First-principles data

Formula	Symmetry	Method	Electronic density of states at the Fermi level N(E_F) [per eV per atom]
NbS	P-6m2	r2SCAN	0.63